Computed values

* Sr<sub>3</sub>Ca<sub>3</sub>Au<sub>2</sub>ZnHg (Amm2, No. 38), +1.2% biaxial strain in the (001) plane: PBEsol (remark: doubtful) electronic density of states near the Fermi level (within about 0.2 eV) 0.593 states/eV per atom
* Hf₄SSeTe₆, nanosheet, lattice parameters set to Mo₄SSeTe₆ values: LDA electronic density of states near the Fermi level (within about 0.2 eV) 0.435 states/eV per atom
* Au<sub>2</sub>PdInSn<sub>4</sub> (P2/m, No. 10): WC electronic density of states near the Fermi level (within about 0.2 eV) 0.429 states/eV per atom
* YO (F-43m), -1% biaxial strain in the (110) plane: SCAN electronic density of states near the Fermi level (within about 0.2 eV) 0.730 states/eV per atom, average v<sub>F</sub> 4.027 10⁵ m/s
* LaFeO<sub>3</sub> (R-3c, No. 167): PBEsol electronic density of states near the Fermi level (within about 0.2 eV) 0.550 states/eV per atom
* BaNi<sub>2</sub>GeAs (C2/m, No. 12), -2% uniaxial strain along [010]: PBEsol electronic density of states near the Fermi level (within about 0.2 eV) 0.712 states/eV per atom, strain-induced change in total energy 2.122 meV/atom, tension-positive uniaxial stress -1.441 GPa
* Cu<sub>2</sub>Ag<sub>5</sub>In<sub>3</sub> (Pm, No. 6): WC electronic density of states near the Fermi level (within about 0.2 eV) 0.311 states/eV per atom
* ZnNiPCl (I-4m2), at 3 GPa: r2SCAN electronic density of states near the Fermi level (within about 0.2 eV) 0.521 states/eV per atom
* Hf<sub>2</sub>ZrTiSi<sub>4</sub> (Pm, No. 6), -0.75% biaxial strain in the (100) plane: PBEsol electronic density of states near the Fermi level (within about 0.2 eV) 0.270 states/eV per atom, strain-induced change in total energy 2.030 meV/atom, mean in-plane stress σ<sub>∥</sub> (positive = tensile) -2.572 GPa
* rammelsbergite (NiAs2) (Pnnm): RPBE electronic density of states near the Fermi level (within about 0.2 eV) 0.430 states/eV per atom
* WPCl (P-6m2), at 2 GPa: r2SCAN+rVV10 electronic density of states near the Fermi level (within about 0.2 eV) 0.581 states/eV per atom
* MgZn (Pm-3m): r2SCAN electronic density of states near the Fermi level (within about 0.2 eV) 0.305 states/eV per atom, average v<sub>F</sub> 13.33 10⁵ m/s